Simulation summary

compound; case; method; remark; result
dissociative attachment process e + C2H3 → H⁻ + C2H2 in the gas phase; parent molecule: vinyl radical; CCSD(T)//ωB97X-D3(BJ); not checked against measurements; thermochemical threshold at 0 K 0.77 eV
w-AlN:B with B at 4.17% of cation sites; (0001) film, ε_xx = ε_yy = -3%, single SQS cell (Al46B2N48), lowest unconstrained switching pathway found, 48 f.u. switched; r2SCAN; not checked against measurements; polarisation switching barrier 93.6 meV per formula unit
vacuum-separated ZrO2 (101) slab containing 8 cation planes and constructed from the non-centrosymmetric orthorhombic structure (space group Pca2_1); polar axis [001], adsorbates: Cl⁻ (positive face) and H⁺ (negative face), 1 each per 37 Å²; one-shot HSE06 on r²SCAN+rVV10 orbitals and geometries; not checked against measurements; "surface energy per unit area (mean of both faces, relative to the crystal and free HCl at 0 K) 1.0 J/m^2; energy with respect to the bulk monoclinic (P21/c) phase and isolated HCl at 0 K 365.2 meV per cation; bulk energy difference ΔE, parent phase minus monoclinic (P21/c) phase 62.4 meV per cation; reaction energy ΔE per +/− charge pair deposited on the surfaces of the adsorbate-free slab, with HCl as reactant (negative if downhill) -3.394 eV"
decomposition of surface-bound AlF2 to surface-bound AlF and fluorine adatom on W(110); -; rev-vdW-DF2; this method puts whole depositions too far uphill; reaction energy at infinite separation of the adsorbed species 0.24 eV
Mn at the Σ3 (111)[1-10] symmetric tilt grain boundary (coherent twin) in fcc Rh; substituting for Rh, 5.33 solute atoms per nm²; LDA; -; m_Mn, magnetic moment of the Mn solute 2.62 μB
aqueous-phase [Ga(C6H4O2)(OH)(H2O)3]; "octahedral, singlet, ligand bound by 2 phenolic O; ligand, in any protonation state: catecholate"; B3LYP-D4/C-PCM with 12 explicit outer waters; -; "mean bond length from Ga to the ligand's phenolic O 1.977 Å; average Ga–O(hydroxide) bond length 1.904 angstrom; mean Ga–O(aqua) distance 2.073 angstrom; number of solute–H···OH₂ hydrogen bonds to the outer waters 5; no. of H-bonds accepted from outer H₂O 6"
gaseous MoClBr3⁻; anion of: tribromochloromolybdenum; ωB97M-V//ωB97X-D3(BJ); -; spin degeneracy of the electronic ground state 4
gaseous HOCl; name: hypochlorous acid; ωB97M-V//ωB97X-D3(BJ); -; energy change on structural relaxation of the cation after vertical ionization -0.22 eV